Relaxed structures from a DFT study of interstitial H in amorphous In-Nb oxide (In:Nb = 5:1)

They can include metastable forms and reference structures, such as a clean host or a free molecule. Learned potentials proposed many of the starting structures, and made any amorphous part.

A periodic cell (HIn50Nb10O100, charge +1), relaxed in r2SCAN:
161
Lattice="12.9626 0 0 0 12.9626 0 0 0 12.9626" pbc="T T T"
In 11.866 5.145 0.023
O 8.179 8.132 0.045
O 2.887 2.096 0.136
O 10.447 3.542 0.134
O 8.451 11.116 0.109
In 4.359 3.651 0.321
O 7.144 5.286 0.353
O 3.364 9.901 0.439
In 4.821 11.539 0.521
O 5.381 7.674 0.632
In 2.201 5.997 0.718
O 0.706 4.322 0.889
Nb 9.386 12.642 1.044
In 8.966 4.503 1.167
In 9.433 9.448 1.16
O 12.895 9.89 1.222
In 1.637 11.07 1.293
In 7.161 7.21 1.632
In 12.711 7.84 1.745
O 10.578 0.905 1.796
O 5.185 2.232 1.86
O 3.584 4.765 1.881
O 3.37 12.43 1.962
O 10.137 11.202 2.15
In 3.12 1.511 2.203
O 11.792 5.857 2.231
O 8.006 2.946 2.256
O 1.66 7.2 2.298
O 5.587 10.844 2.284
O 7.883 12.602 2.449
O 8.689 6.019 2.532
O 10.748 8.444 2.469
O 7.829 9.349 2.574
O 0.146 12.129 2.789
In 12.343 1.07 2.928
O 1.237 2.129 2.851
In 0.106 4.329 2.908
In 11.825 10.349 3.01
Nb 6.489 2.571 3.176
Nb 7.281 11.017 3.239
O 2.123 10.395 3.304
O 11.601 2.925 3.359
O 6.181 7.36 3.444
In 10.342 6.673 3.654
In 4.047 11.144 3.731
O 5.839 4.179 3.962
In 3.715 4.74 4.039
In 2.129 8.302 4.035
O 0.043 8.769 3.963
H 9.127 0.199 4.06
O 3.694 2.253 4.211
O 1.531 4.543 4.376
O 6.438 1.179 4.452
O 3.59 6.783 4.452
O 4.049 9.245 4.631
O 5.947 11.471 4.686
In 1.122 11.852 4.652
In 10.267 3.283 4.82
O 8.432 10.86 4.803
O 9.524 0.377 4.932
O 11.162 5.133 4.94
Nb 5.252 7.81 4.892
In 1.778 2.367 5.014
O 8.224 3.126 5.013
O 11.256 10.874 5.038
O 0.212 0.834 5.063
O 3.105 12.381 5.224
In 7.215 4.929 5.423
O 8.713 6.29 5.383
O 10.716 7.878 5.488
In 4.657 0.903 5.715
O 5.678 6.272 5.941
O 6.651 8.909 5.945
In 8.634 8.281 6.047
In 12.501 8.905 5.989
Nb 9.825 11.506 6.022
In 7.974 1.341 6.165
O 1.403 7.654 6.213
O 3.367 4.56 6.306
O 0.743 10.719 6.291
In 1.409 5.389 6.383
O 10.559 2.318 6.629
In 6.491 10.913 6.64
O 0.954 3.161 6.753
In 10.665 6.051 6.764
In 12.466 1.58 6.924
O 6.039 1.977 6.933
O 3.06 1.345 7.036
O 9.289 10.019 7.102
O 8.038 12.355 7.12
O 4.935 12.233 7.34
O 4.18 9.006 7.396
O 6.945 4.512 7.528
O 12.617 5.825 7.453
O 10.795 12.419 7.468
In 4.811 5.414 7.601
In 2.735 12.239 7.615
O 9.31 7.37 7.866
O 0.706 0.221 8.017
In 2.197 8.375 8.039
O 11.96 9.328 8.022
In 12.666 11.283 8.109
O 8.248 1.82 8.275
In 2.645 2.896 8.302
O 9.993 4.812 8.412
O 6.426 7.081 8.532
Nb 6.369 2.759 8.633
O 3.783 6.862 8.648
O 1.87 10.436 8.63
In 10.061 2.795 8.682
In 8.153 5.835 8.745
O 4.656 3.636 8.774
Nb 5.306 8.529 8.788
O 6.281 10.234 8.772
O 12.224 2.677 8.862
O 1.948 4.713 8.948
In 10.045 9.07 8.93
In 12.813 4.72 9.143
In 9.133 12.707 9.093
In 5.496 12.194 9.403
O 1.354 7.328 9.665
O 5.787 1.373 9.794
O 3.432 12.318 9.821
In 0.005 1.077 10.026
O 7.42 3.766 9.999
O 9.937 10.945 9.972
O 10.255 1.258 10.146
O 12.754 11.984 10.172
O 2.008 1.993 10.271
O 10.917 7.498 10.327
O 8.406 8.706 10.347
In 2.954 6.035 10.396
O 4.45 8.713 10.431
O 7.39 12.339 10.389
In 1.721 10.986 10.644
O 8.19 6.084 10.841
O 5.227 5.732 11.037
In 12.886 7.785 11.027
O 12.822 4.677 11.153
In 7.703 10.399 11.287
O 0.259 9.742 11.376
In 3.186 0.705 11.504
Nb 6.725 4.898 11.495
In 11.441 10.866 11.534
Nb 9.441 7.502 11.638
In 6.817 1.17 11.704
O 12.714 1.761 11.973
O 2.852 4.653 12.028
O 5.989 3.137 12.105
In 1.246 3.23 12.065
O 5.74 10.178 12.1
O 5.085 0.167 12.234
In 10.645 1.665 12.236
O 2.985 7.353 12.168
O 10.52 9.101 12.332
Nb 4.39 8.634 12.447
O 2.066 12.084 12.366
O 10.781 12.482 12.591
O 8.53 1.079 12.806
O 10.041 6.171 12.817
O 0.158 6.891 12.858

A periodic cell (HIn50Nb10O100, charge +1), relaxed in HSE06:
161
Lattice="12.9626 0 0 0 12.9626 0 0 0 12.9626" pbc="T T T"
O 2.874 2.065 0.123
O 10.457 3.527 0.07
O 8.161 8.124 0.172
O 8.418 11.14 0.16
In 4.337 3.624 0.295
O 7.158 5.177 0.326
O 3.385 9.813 0.545
In 4.758 11.517 0.545
O 5.355 7.55 0.566
In 2.167 5.985 0.702
O 0.679 4.313 0.863
Nb 9.456 12.648 1.01
In 8.983 4.411 1.142
In 9.338 9.479 1.269
O 12.917 9.834 1.253
In 1.64 11.002 1.325
In 7.116 6.968 1.537
O 10.671 0.905 1.705
O 5.151 2.233 1.848
O 3.584 4.773 1.842
In 12.659 7.796 1.758
O 10.279 11.228 2.009
O 3.282 12.385 1.964
In 3.115 1.465 2.182
O 7.951 2.937 2.24
O 11.764 5.826 2.233
O 1.602 7.144 2.302
O 5.581 11.07 2.358
O 8.687 5.914 2.502
O 10.698 8.424 2.504
O 8.031 12.704 2.479
O 1.253 2.127 2.82
O 7.905 9.721 2.817
O 0.143 12.097 2.835
In 12.381 1.056 2.914
In 0.097 4.306 2.878
In 11.832 10.312 3.021
Nb 6.449 2.595 3.158
O 6.279 7.51 3.325
O 2.105 10.357 3.348
Nb 7.216 11.297 3.348
O 11.621 2.897 3.368
In 10.292 6.636 3.662
In 3.985 11.155 3.783
O 5.8 4.194 3.956
In 3.709 4.866 3.976
In 2.12 8.293 4.004
O 0.025 8.739 3.98
H 9.208 0.298 4.118
O 3.713 1.993 4.207
O 1.542 4.52 4.329
O 3.668 6.888 4.285
O 6.517 1.224 4.403
O 4.104 9.269 4.639
In 1.076 11.829 4.705
In 10.291 3.242 4.829
Nb 5.34 7.882 4.786
O 5.752 11.726 4.809
O 11.054 10.899 4.947
O 9.582 0.49 4.993
In 1.84 2.355 4.972
O 8.254 3.179 5.022
O 11.099 5.122 4.953
O 8.194 11.22 5.027
O 0.265 0.85 5.052
O 8.669 6.351 5.316
In 7.215 4.953 5.394
O 3.007 12.244 5.383
O 10.717 7.835 5.529
In 4.689 0.735 5.703
O 5.688 6.359 5.849
O 6.675 8.988 5.869
In 12.493 8.823 6.014
In 7.951 1.374 6.137
In 8.625 8.271 6.085
Nb 9.807 11.566 6.076
O 3.396 4.677 6.179
O 1.417 7.615 6.216
In 1.41 5.35 6.348
O 0.54 10.674 6.263
O 10.707 2.361 6.632
O 1.068 3.139 6.737
In 6.545 10.965 6.653
In 10.665 6.029 6.782
In 12.569 1.582 6.919
O 5.998 1.918 6.907
O 3.131 1.299 7.078
O 9.272 10.027 7.077
O 8.085 12.458 7.294
O 12.627 5.73 7.437
O 4.971 12.205 7.406
O 6.873 4.585 7.477
In 4.82 5.46 7.52
O 4.154 9.047 7.476
O 10.83 12.39 7.481
In 2.773 12.224 7.657
O 9.292 7.36 7.883
O 0.724 0.174 8.012
In 2.21 8.343 8.038
O 11.947 9.266 8.048
O 8.225 2.107 8.113
In 12.645 11.231 8.134
In 2.72 2.845 8.319
O 9.952 4.822 8.393
O 6.447 7.153 8.489
Nb 6.382 2.76 8.551
In 10.108 2.806 8.616
O 3.807 6.85 8.647
O 1.848 10.421 8.61
O 4.677 3.656 8.675
In 8.121 5.834 8.768
Nb 5.303 8.55 8.814
O 6.291 10.218 8.778
O 12.268 2.634 8.878
In 10.032 9.046 8.935
O 2.005 4.656 8.951
In 12.893 4.661 9.134
In 9.163 12.624 9.171
In 5.537 12.208 9.415
O 1.363 7.287 9.651
O 5.904 1.389 9.774
O 3.467 12.282 9.841
O 7.358 3.856 9.947
O 10.069 10.908 9.924
In 0.108 1.038 9.996
O 10.105 1.303 10.089
O 12.787 11.969 10.185
O 2.06 1.954 10.28
In 2.979 6.003 10.381
O 10.893 7.538 10.398
O 8.409 8.758 10.43
O 7.396 12.28 10.443
O 4.489 8.681 10.483
In 1.709 10.952 10.628
O 8.135 6.145 10.871
O 5.196 5.705 11.029
In 12.9 7.746 11.008
O 12.84 4.676 11.135
Nb 6.7 4.892 11.447
O 0.242 9.705 11.354
In 7.619 10.375 11.404
In 3.194 0.65 11.524
In 11.442 10.817 11.554
In 6.818 1.166 11.73
Nb 9.438 7.55 11.699
O 12.707 1.757 11.901
O 2.833 4.635 12.025
In 10.639 1.661 12.148
O 5.965 3.134 12.073
In 1.238 3.213 12.061
O 2.94 7.34 12.159
O 5.692 10.141 12.198
O 5.093 0.146 12.256
O 10.449 9.12 12.42
O 2.134 11.981 12.366
Nb 4.361 8.579 12.473
O 10.738 12.49 12.469
O 8.55 1.088 12.791
O 10.027 6.166 12.79
O 0.115 6.885 12.853
In 11.849 5.14 12.951

A periodic cell (HIn50Nb10O100, charge +1), relaxed in r2SCAN:
161
Lattice="12.9626 0 0 0 12.9626 0 0 0 12.9626" pbc="T T T"
O 8.439 1.179 0.013
In 11.882 5.138 0.027
O 8.187 8.092 0.042
O 8.479 11.107 0.105
O 2.892 2.072 0.233
O 10.437 3.556 0.165
O 7.111 5.314 0.332
O 3.367 9.961 0.322
In 4.328 3.641 0.381
In 4.981 11.497 0.516
O 5.336 7.698 0.67
In 2.202 6.018 0.758
O 0.701 4.338 0.947
In 8.992 4.665 1.08
Nb 9.391 12.579 1.118
H 8.18 2.157 1.235
In 9.469 9.41 1.154
O 12.891 9.919 1.289
In 1.659 11.089 1.292
In 7.107 7.282 1.666
In 12.692 7.865 1.744
O 10.593 0.904 1.762
O 3.476 12.395 1.815
O 5.209 2.219 1.918
O 3.619 4.837 1.907
O 8.037 2.841 1.986
O 11.725 5.887 2.231
O 10.111 11.185 2.238
In 3.155 1.415 2.33
O 1.621 7.223 2.335
O 5.688 10.751 2.287
O 7.829 12.569 2.418
O 8.632 6.049 2.532
O 10.773 8.475 2.526
O 7.861 9.302 2.514
O 0.164 12.155 2.815
In 12.35 1.092 2.924
O 1.266 2.092 2.878
In 0.049 4.4 2.945
In 11.853 10.387 3.094
Nb 6.502 2.572 3.197
O 11.588 2.938 3.342
O 2.185 10.435 3.287
Nb 7.4 10.969 3.288
O 6.184 7.474 3.514
In 4.15 11.148 3.65
In 10.287 6.694 3.676
O 5.912 4.203 3.894
In 2.154 8.359 4.047
O 0.103 8.871 4.048
In 3.696 4.768 4.067
O 3.694 2.487 4.235
O 6.346 1.185 4.387
O 1.469 4.588 4.399
O 3.573 6.83 4.467
In 1.236 11.968 4.628
O 3.228 12.75 4.644
O 4.058 9.311 4.696
O 6.093 11.406 4.691
In 10.272 3.269 4.826
O 8.579 10.505 4.806
O 8.202 3.098 4.874
O 11.106 5.139 4.945
In 1.748 2.42 5.015
Nb 5.235 7.843 4.968
O 9.457 0.189 5.077
O 0.189 0.887 5.092
O 11.44 10.888 5.183
O 8.673 6.389 5.344
In 7.244 4.954 5.418
O 10.732 7.878 5.495
In 4.593 0.962 5.74
O 5.637 6.216 5.913
In 8.652 8.429 5.995
In 12.483 8.9 6.018
Nb 9.862 11.58 5.983
In 7.987 1.29 6.122
O 6.574 8.866 6.133
O 3.327 4.612 6.303
O 1.37 7.693 6.27
In 1.381 5.411 6.408
O 1.162 11.092 6.457
O 10.541 2.336 6.636
In 6.466 10.903 6.709
O 0.952 3.176 6.794
In 10.631 6.075 6.774
O 6.059 1.942 6.873
O 2.966 1.264 7.031
In 12.454 1.608 6.968
O 9.252 10.082 7.185
O 7.975 12.335 7.155
O 4.815 12.184 7.312
O 4.106 8.999 7.44
O 6.966 4.494 7.506
O 12.583 5.814 7.472
In 4.774 5.419 7.614
O 10.798 12.398 7.558
In 2.639 12.165 7.731
O 9.276 7.404 7.83
O 12.002 9.384 7.996
In 2.135 8.338 8.134
In 12.659 11.347 8.135
O 0.655 0.312 8.16
O 8.239 1.832 8.226
In 2.61 2.825 8.342
O 9.927 4.826 8.39
O 6.332 7.011 8.546
Nb 6.385 2.749 8.59
In 10.028 2.816 8.71
O 4.643 3.585 8.688
In 8.12 5.883 8.717
O 3.721 6.85 8.678
Nb 5.274 8.527 8.778
O 1.798 10.341 8.798
O 6.223 10.252 8.834
O 12.173 2.701 8.915
In 10.025 9.099 8.893
O 1.96 4.659 8.989
In 9.117 12.699 9.073
In 12.834 4.734 9.177
In 5.44 12.208 9.419
O 1.258 7.218 9.703
O 5.774 1.374 9.751
O 3.381 12.306 9.87
O 7.374 3.714 10.016
O 9.832 10.925 10.04
In 12.94 1.09 10.097
O 10.136 1.295 10.204
O 12.683 11.977 10.216
O 10.879 7.538 10.291
O 8.362 8.673 10.321
O 2.003 1.98 10.351
In 2.921 5.995 10.433
O 4.429 8.698 10.424
O 7.374 12.376 10.393
In 1.648 10.971 10.745
O 8.156 6.052 10.823
O 5.183 5.697 11.027
In 12.824 7.784 11.057
O 12.845 4.654 11.188
In 7.752 10.43 11.238
Nb 6.682 4.87 11.49
O 0.194 9.724 11.466
In 11.387 10.868 11.547
In 3.159 0.674 11.598
Nb 9.381 7.501 11.592
In 6.818 1.178 11.672
O 12.675 1.772 12.035
O 5.957 3.12 12.149
In 1.247 3.204 12.141
O 2.836 4.639 12.086
O 5.808 10.125 12.081
O 5.105 0.112 12.175
O 2.978 7.348 12.18
In 10.604 1.667 12.292
O 10.506 9.08 12.329
Nb 4.385 8.635 12.422
O 1.886 12.159 12.399
O 10.699 12.489 12.585
O 10.065 6.169 12.758
O 0.152 6.895 12.884

A periodic cell (HIn50Nb10O100, charge +1), relaxed in HSE06:
161
Lattice="12.9626 0 0 0 12.9626 0 0 0 12.9626" pbc="T T T"
O 8.447 1.158 0.017
O 8.222 8.083 0.061
O 8.521 11.101 0.102
O 2.898 2.069 0.226
O 10.429 3.544 0.157
O 7.129 5.309 0.309
In 4.322 3.639 0.368
O 3.388 9.941 0.357
In 4.971 11.497 0.525
O 5.368 7.698 0.65
In 2.192 6.008 0.766
O 0.68 4.339 0.938
In 8.996 4.674 1.052
Nb 9.441 12.57 1.109
In 9.49 9.41 1.171
H 8.176 2.163 1.266
O 12.951 9.895 1.335
In 1.69 11.08 1.311
In 7.124 7.282 1.659
In 12.669 7.851 1.697
O 10.613 0.874 1.785
O 3.471 12.406 1.812
O 5.2 2.255 1.942
O 3.608 4.831 1.898
O 8.022 2.853 1.992
O 11.7 5.879 2.216
O 10.22 11.175 2.155
In 3.16 1.418 2.325
O 1.579 7.218 2.324
O 5.699 10.8 2.297
O 7.914 12.514 2.44
O 8.65 6.057 2.495
O 10.801 8.467 2.545
O 7.871 9.324 2.514
O 1.267 2.076 2.842
In 12.367 1.073 2.929
In 0.007 4.4 2.92
O 0.188 12.145 2.856
In 11.894 10.374 3.117
Nb 6.494 2.604 3.204
O 2.225 10.447 3.295
Nb 7.402 10.963 3.304
O 11.617 2.91 3.393
O 6.17 7.479 3.481
In 10.275 6.684 3.677
In 4.177 11.155 3.669
O 5.903 4.213 3.911
In 2.168 8.378 3.997
In 3.676 4.796 4.051
O 0.15 8.928 4.123
O 3.657 2.505 4.245
O 6.322 1.215 4.366
O 1.423 4.602 4.376
O 3.572 6.859 4.41
In 1.274 11.979 4.648
O 3.254 12.759 4.634
O 4.075 9.311 4.697
O 6.11 11.417 4.702
In 10.256 3.236 4.831
O 8.594 10.527 4.793
O 8.191 3.104 4.882
O 11.035 5.123 4.944
Nb 5.245 7.847 4.935
In 1.706 2.471 4.956
O 9.434 0.195 5.127
O 0.232 0.903 5.094
O 11.404 10.903 5.186
O 8.634 6.416 5.31
In 7.233 4.966 5.429
O 10.74 7.843 5.508
In 4.547 0.997 5.748
O 5.617 6.244 5.899
In 8.65 8.415 6.005
In 12.477 8.858 6.049
Nb 9.85 11.578 5.992
In 7.915 1.261 6.097
O 6.581 8.88 6.06
O 3.31 4.684 6.259
O 1.349 7.662 6.336
In 1.363 5.421 6.392
O 1.189 11.147 6.486
O 10.629 2.343 6.627
In 6.453 10.889 6.71
O 1.012 3.177 6.795
In 10.623 6.05 6.779
O 6.023 1.933 6.866
In 12.52 1.633 6.968
O 2.987 1.23 7.111
O 9.229 10.066 7.171
O 7.947 12.33 7.189
O 4.816 12.163 7.318
O 6.912 4.53 7.496
O 12.566 5.74 7.478
O 4.095 8.989 7.483
In 4.754 5.426 7.591
O 10.768 12.355 7.575
O 9.277 7.392 7.831
In 2.654 12.152 7.768
O 11.986 9.406 7.988
O 8.212 1.915 8.135
In 12.651 11.358 8.125
O 0.64 0.314 8.174
In 2.145 8.329 8.161
O 9.863 4.801 8.337
In 2.635 2.809 8.369
O 6.354 7.068 8.532
Nb 6.394 2.757 8.57
In 10.034 2.801 8.649
O 4.647 3.574 8.636
In 8.099 5.886 8.719
O 3.742 6.832 8.712
Nb 5.26 8.523 8.809
O 6.199 10.231 8.825
O 1.795 10.335 8.822
O 12.172 2.679 8.93
In 10.006 9.102 8.884
O 1.987 4.632 9.027
In 9.103 12.666 9.074
In 12.876 4.683 9.178
In 5.456 12.222 9.387
O 5.832 1.389 9.748
O 1.278 7.227 9.733
O 3.413 12.304 9.882
O 7.333 3.753 9.989
O 9.835 10.916 10.03
In 0.017 1.082 10.097
O 10.02 1.322 10.17
O 12.671 11.98 10.212
O 10.867 7.566 10.293
O 2.016 1.958 10.374
O 8.368 8.694 10.353
O 7.358 12.35 10.394
In 2.925 5.994 10.457
O 4.451 8.673 10.467
O 8.142 6.074 10.818
In 1.607 10.97 10.75
O 5.183 5.677 11.043
In 12.809 7.795 11.043
O 12.852 4.627 11.18
In 7.731 10.428 11.277
Nb 6.682 4.874 11.482
O 0.153 9.73 11.462
In 11.353 10.87 11.535
In 3.17 0.65 11.612
Nb 9.38 7.515 11.593
In 6.821 1.171 11.687
O 12.645 1.787 12.001
O 2.822 4.635 12.098
O 5.803 10.127 12.114
O 5.111 0.134 12.217
In 10.571 1.68 12.228
O 5.968 3.131 12.155
In 1.245 3.191 12.15
O 2.995 7.337 12.219
O 10.51 9.072 12.345
Nb 4.391 8.627 12.444
O 1.909 12.127 12.398
O 10.703 12.52 12.552
O 10.072 6.153 12.704
O 0.129 6.885 12.854
In 11.875 5.123 12.954

A periodic cell (HIn50Nb10O100, charge -1), relaxed in r2SCAN:
161
Lattice="12.9626 0 0 0 12.9626 0 0 0 12.9626" pbc="T T T"
O 8.18 8.108 0.03
O 8.511 11.087 0.042
In 11.872 5.16 0.072
O 2.858 2.11 0.198
In 4.319 3.663 0.388
O 7.132 5.277 0.356
O 3.4 9.99 0.369
In 5.005 11.543 0.563
In 2.205 6.078 0.739
O 5.359 7.701 0.692
O 0.742 4.389 0.888
Nb 9.257 12.669 1.037
In 9.466 9.451 1.143
In 8.965 4.469 1.164
O 12.845 10.014 1.296
In 1.649 11.141 1.317
O 10.521 0.945 1.629
In 7.158 7.24 1.651
In 12.72 7.957 1.778
O 3.442 12.449 1.832
O 5.155 2.245 1.888
O 3.594 4.864 1.909
O 8.014 2.904 2.223
In 3.103 1.481 2.291
O 11.872 5.997 2.278
O 1.708 7.369 2.279
O 5.746 10.851 2.32
O 9.888 11.226 2.349
O 7.734 12.635 2.297
O 8.701 6.027 2.487
O 10.754 8.52 2.534
O 7.806 9.358 2.453
O 1.206 2.149 2.897
O 11.491 3.167 2.893
In 0.144 4.39 2.898
O 0.103 12.23 2.851
In 12.191 1.174 3
In 11.748 10.481 3.085
Nb 6.501 2.548 3.175
O 2.224 10.485 3.291
Nb 7.557 11.009 3.305
O 6.253 7.468 3.514
In 10.341 6.626 3.654
In 4.219 11.166 3.674
O 5.903 4.192 3.921
In 2.181 8.411 4.049
O 0.116 8.946 4.012
In 3.751 4.779 4.072
O 3.69 2.475 4.23
H 10.784 1.201 4.297
O 6.34 1.147 4.422
O 1.513 4.635 4.397
O 3.598 6.846 4.462
In 10.31 3.027 4.637
In 1.248 11.993 4.608
O 4.103 9.311 4.693
O 6.226 11.331 4.705
O 3.274 12.676 4.749
O 8.628 10.216 4.812
O 11.021 4.965 4.93
In 1.779 2.466 5.026
O 8.223 3.019 4.981
Nb 5.272 7.818 4.953
O 9.066 12.795 4.964
O 0.327 0.923 5.153
O 11.389 10.85 5.204
O 8.666 6.338 5.323
In 7.278 4.868 5.421
O 10.769 7.763 5.478
In 4.602 0.989 5.733
O 5.672 6.184 5.889
In 8.629 8.336 5.978
In 12.457 8.875 5.973
Nb 9.772 11.45 6.023
In 7.941 1.215 6.121
O 1.387 7.718 6.244
O 6.523 8.792 6.239
O 3.361 4.628 6.307
In 1.415 5.438 6.413
O 1.154 11.108 6.44
O 10.548 2.28 6.639
In 10.616 5.948 6.724
In 6.456 10.853 6.739
O 0.992 3.23 6.805
O 6.047 1.934 6.913
In 12.49 1.667 6.957
O 2.999 1.284 7.071
O 9.163 9.994 7.222
O 7.945 12.291 7.244
O 4.822 12.16 7.321
O 12.59 5.833 7.44
O 6.992 4.475 7.534
O 4.082 9.075 7.507
O 10.737 12.316 7.53
In 4.82 5.424 7.615
In 2.634 12.178 7.701
O 9.305 7.341 7.808
O 11.98 9.38 7.953
In 2.127 8.374 8.117
In 12.641 11.348 8.096
O 0.623 0.323 8.154
O 8.235 1.795 8.265
In 2.626 2.851 8.37
O 9.958 4.794 8.428
Nb 6.399 2.745 8.606
O 3.728 6.867 8.642
O 6.334 6.966 8.555
In 10.053 2.771 8.677
O 4.661 3.613 8.714
In 8.15 5.864 8.74
Nb 5.293 8.511 8.778
O 1.766 10.363 8.781
O 12.209 2.757 8.904
In 10.033 9.038 8.899
O 6.24 10.228 8.877
O 1.964 4.687 9.012
In 9.124 12.674 9.099
In 12.825 4.783 9.171
In 5.43 12.202 9.41
O 5.728 1.372 9.748
O 1.28 7.253 9.693
O 3.366 12.302 9.863
O 9.832 10.883 10.036
In 12.863 1.087 10.075
O 7.39 3.674 10.055
O 10.303 1.218 10.151
O 12.668 11.959 10.192
O 1.99 1.99 10.329
O 10.896 7.505 10.294
O 8.376 8.629 10.319
In 2.958 6.038 10.421
O 4.511 8.655 10.45
O 7.351 12.363 10.379
In 1.62 10.989 10.729
O 8.194 6.016 10.841
O 5.224 5.713 11.037
In 12.837 7.76 11.069
O 12.845 4.76 11.187
In 7.746 10.402 11.196
Nb 6.706 4.86 11.511
O 0.201 9.709 11.458
In 3.127 0.682 11.588
In 6.764 1.195 11.646
Nb 9.411 7.472 11.634
In 11.387 10.847 11.553
O 12.704 1.813 12.005
O 5.926 3.127 12.138
In 1.253 3.265 12.07
O 2.862 4.682 12.064
O 5.81 10.147 12.099
O 5.069 0.117 12.175
O 2.999 7.393 12.167
In 10.654 1.628 12.323
O 10.531 9.044 12.34
O 1.871 12.16 12.394
Nb 4.422 8.67 12.457
O 10.766 12.434 12.631
O 8.464 1.064 12.757
O 10.068 6.188 12.825
O 0.156 6.937 12.917
O 10.385 3.588 12.956

A periodic cell (HIn50Nb10O100, charge -1), relaxed in HSE06:
161
Lattice="12.9626 0 0 0 12.9626 0 0 0 12.9626" pbc="T T T"
O 10.369 3.589 0.013
In 11.867 5.145 0.045
O 8.214 8.099 0.037
O 8.534 11.073 0.043
O 2.859 2.09 0.204
O 7.156 5.272 0.336
In 4.312 3.638 0.387
O 3.407 9.947 0.401
In 4.963 11.521 0.553
In 2.206 6.052 0.745
O 5.393 7.692 0.66
O 0.728 4.383 0.88
Nb 9.36 12.61 1.026
In 8.943 4.446 1.168
In 9.504 9.433 1.157
O 12.941 9.96 1.335
In 1.681 11.131 1.334
O 10.566 0.942 1.577
In 7.178 7.233 1.638
In 12.712 7.915 1.742
O 3.433 12.443 1.822
O 5.137 2.258 1.927
O 3.592 4.848 1.902
O 7.966 2.922 2.245
O 10.148 11.219 2.167
In 3.104 1.464 2.309
O 11.853 5.975 2.263
O 1.675 7.325 2.284
O 5.7 10.84 2.318
O 8.73 6.033 2.44
O 7.832 9.349 2.443
O 7.871 12.51 2.378
O 10.793 8.499 2.546
O 1.212 2.133 2.884
O 11.507 3.153 2.948
In 0.129 4.39 2.876
O 0.141 12.232 2.876
In 12.193 1.161 2.998
In 11.848 10.444 3.102
Nb 6.471 2.589 3.204
O 2.226 10.493 3.318
Nb 7.45 10.959 3.306
O 6.215 7.466 3.466
In 10.334 6.612 3.654
In 4.196 11.162 3.698
O 5.891 4.217 3.953
In 2.19 8.409 4.013
In 3.732 4.797 4.065
O 0.151 8.941 4.077
H 10.811 1.183 4.287
O 3.671 2.51 4.25
O 6.326 1.181 4.426
O 1.475 4.639 4.389
O 3.593 6.856 4.427
In 1.271 12.034 4.633
In 10.308 3.011 4.664
O 4.098 9.293 4.681
O 6.157 11.359 4.714
O 3.279 12.74 4.682
O 8.601 10.32 4.778
O 10.952 4.972 4.944
Nb 5.276 7.813 4.918
In 1.753 2.504 4.993
O 8.222 3.046 5.009
O 9.17 12.913 5.091
O 0.352 0.951 5.17
O 11.368 10.848 5.194
O 8.62 6.395 5.259
In 7.28 4.897 5.439
O 10.769 7.748 5.484
In 4.571 1.011 5.742
O 5.659 6.219 5.888
In 8.638 8.36 5.952
In 12.45 8.839 6
Nb 9.793 11.478 6.025
In 7.886 1.228 6.127
O 6.542 8.829 6.115
O 3.343 4.695 6.288
O 1.365 7.689 6.31
In 1.397 5.445 6.401
O 1.188 11.178 6.469
O 10.628 2.314 6.641
In 10.607 5.947 6.737
In 6.448 10.849 6.729
O 1.043 3.233 6.818
O 6.011 1.931 6.929
In 12.541 1.691 6.972
O 3.017 1.262 7.128
O 9.158 9.996 7.185
O 4.813 12.146 7.314
O 7.911 12.293 7.264
O 6.942 4.514 7.535
O 12.576 5.77 7.454
O 4.073 9.031 7.523
O 10.732 12.293 7.546
In 4.802 5.437 7.604
O 9.288 7.344 7.788
In 2.643 12.184 7.75
O 11.968 9.405 7.94
In 12.645 11.359 8.089
O 0.615 0.332 8.176
O 8.214 1.862 8.207
In 2.129 8.354 8.152
In 2.644 2.837 8.394
O 9.891 4.787 8.386
O 6.343 7.034 8.539
Nb 6.398 2.756 8.605
In 10.056 2.776 8.638
O 4.662 3.607 8.683
In 8.124 5.887 8.736
O 3.74 6.846 8.693
Nb 5.261 8.512 8.813
O 6.199 10.212 8.847
O 1.773 10.352 8.803
O 12.207 2.745 8.922
In 10.003 9.051 8.874
O 1.986 4.655 9.06
In 9.106 12.662 9.095
In 12.866 4.744 9.18
In 5.451 12.222 9.368
O 1.282 7.248 9.727
O 5.783 1.387 9.764
O 3.402 12.306 9.868
O 7.357 3.705 10.04
O 9.83 10.885 10.004
In 12.883 1.086 10.082
O 10.215 1.248 10.123
O 12.665 11.966 10.185
O 10.877 7.548 10.273
O 8.373 8.66 10.328
O 1.996 1.966 10.353
O 7.335 12.334 10.377
In 2.95 6.023 10.451
O 4.492 8.658 10.483
In 1.587 10.981 10.732
O 8.168 6.044 10.829
O 5.228 5.689 11.05
In 12.806 7.769 11.06
O 12.842 4.715 11.186
In 7.728 10.401 11.232
O 0.159 9.714 11.438
Nb 6.708 4.86 11.507
In 11.35 10.841 11.51
In 3.138 0.661 11.598
Nb 9.404 7.488 11.62
In 6.772 1.177 11.682
O 12.666 1.821 11.986
In 1.248 3.241 12.085
O 2.854 4.659 12.079
O 5.799 10.14 12.125
O 5.071 0.134 12.222
O 5.943 3.132 12.159
O 3.019 7.365 12.201
In 10.608 1.647 12.282
O 10.53 9.047 12.337
O 1.912 12.118 12.388
Nb 4.422 8.651 12.471
O 10.747 12.458 12.542
O 10.104 6.197 12.739
O 8.465 1.027 12.786
O 0.148 6.92 12.887
